DFT results

At the PBE0 level, TlInTe5 (C2) (remark: doubtful: it includes the strain energy of another functional's geometry) shows an energy measured from that of the I-4 ordering with an unlike-pair fraction of 100% of 0.351 meV atom⁻¹.